Simulation summary

## scheelite-type MoO<sub>4</sub>Sr
r2SCAN results
shear modulus: 36 GPa
Young's modulus: 92 GPa
measured: shear modulus = 33 GPa, Young's modulus = 87 GPa